Simulation summary

Compound, Space group, Case, Theory, Theoretical band gap [eV], experiment
Mo3S2SeTe3, Cm, at 6 GPa, B3PW91, 1.24, -
SrCaLa2Pd4As4, C2/m, -, hybrid DFT (HSE06), 0.00, -
CaGaH5 (calcium gallium hydride), F-43m, -, hybrid DFT (HSE06), 3.68, -
Ti2ZnN (titanium zinc nitride), C2/m, -, r²SCAN+rVV10, 0.00, -
cubic strontium chloride, -, -, GW (G0W0 from LDA), 7.59, band gap 7.5 eV
AuRh, P-6m2, -, DFT (PBEsol), 0.00, -
Mn-Cu-In compound MnCu4In, F-43m, +2% axial strain in the [110] direction, DFT (r2SCAN), 0.00, -
Mg3V2O8 (magnesium orthovanadate), Cmce, -, mTASK, 4.28, "optical gap 3.85 eV (fundamental absorption boundary, optical absorption)"
Al2ZnSnN4, Pm, on the lattice of Sc2ZnSnN4, HSEsol, 1.64, -
Tl3Ga3SeS2Te3, P1, at 3 GPa, r²SCAN+D3(BJ), 0.69, -
Cd8SeTe7, P-42m, -, GW (G0W0 from r²SCAN), 1.60, -
BeZn5SSe5, Pm, -, DFT-LDA, 1.39, -